Calculated properties

Within PBEsol at r2SCAN's lattice, a C_O-La_Hf pair in polar orthorhombic hafnium dioxide (space group Pca21, No. 29) (charge state -1, 4-fold coordinated O site, C1 symmetry) is found to have a bond length C-O (at the defect) of 1.553 Å.
Within r2SCAN+rVV10, a C atom (bonded to O and 2 C, and to O of the surface) of intact adsorbed acetylacetone (enol) on bare β-Ga2O3(010) (coverage 0.73 per nm²) (remark: the surface is metastable, as it has a lower form; at best metastable, as a reacted form is lower; a bond of the surface opens) is found to have a bond length C-O of 1.39 Å, a shortest bond length C-C of 1.52 Å, a longest bond length C-C of 1.56 Å, a bond length C-O (to the surface) of 1.42 Å and a height above the adsorbate-free surface's top heavy atom of 1.6 Å.
Within r2SCAN+rVV10, a C atom (bonded to O, and to Si of the surface) of intact adsorbed CO on bare Si0.5Ge0.5(100) in the p(2×2) buckled-dimer reconstruction (adsorbate coverage of 0.82 per nm²) (remark: one random arrangement of the alloy) is found to have a bond length C-O of 1.14 Å, a bond length C-Si (to the surface) of 1.84 Å and a height above the adsorbate-free surface's top heavy atom of 0.9 Å.
Within r2SCAN+rVV10, a C atom (in CO; bonded to O, and to 3 Pd of the surface) of reacted W(CO)6 (split into C5O5W (on Pd) and CO (on Pd)) on bare Pd(111) (coverage 0.95 per nm²) (remark: other products may be lower) is found to have a bond length C-O of 1.17 Å, a bond length C-Pd (to the surface) of 2.05 Å and a height above the adsorbate-free surface's top heavy atom of 1.4 Å.
A C atom (bonded to O and 2 C, and to N of the surface) of intact adsorbed acetone on amorphous Si2N2O surface with NH2, OH and NH densities of 1.7, 3.4 and 3.4 nm⁻², respectively (adsorbate coverage of 0.85 per nm²) was studied in r2SCAN+rVV10 (remark: one small patch, and a learned potential made the glass; the surface is metastable, as it has a lower form), where its bond length C-O equals 1.43 Å, its bond length C-C equals 1.51 Å, its bond length C-N (to the surface) equals 1.48 Å and its height above the adsorbate-free surface's top heavy atom equals 0.4 Å.
Within r2SCAN+rVV10, a C atom (in C12H9Co2O6; bonded to O and Co, and to O and Ru of the surface) of reacted dicobalt hexacarbonyl tert-butylacetylene (split into C12H9Co2O6 (on O and Ru) and H (on Ru)) on Ru(0001), with a quarter layer of O in hcp hollows (2×2) (coverage 0.57 per nm²) (remark: other products may be lower) is found to have a bond length C-O of 1.28 Å, a bond length C-Co of 1.95 Å, a bond length C-O (to the surface) of 1.29 Å, a bond length C-Ru (to the surface) of 2.45 Å and a height above the adsorbate-free surface's top heavy atom of 0.9 Å.
Within r2SCAN+rVV10, a C atom (in C2CoNO3; bonded to O and Co, and to Ir of the surface) of reacted Co(CO)3(NO) (split into C2CoNO3 (on Ir) and CO (on Ir)) on bare Ir(111) (coverage 0.98 per nm²) (remark: other products may be lower) is found to have a bond length C-O of 1.17 Å, a bond length C-Co of 1.91 Å, a bond length C-Ir (to the surface) of 1.99 Å and a height above the adsorbate-free surface's top heavy atom of 2.1 Å.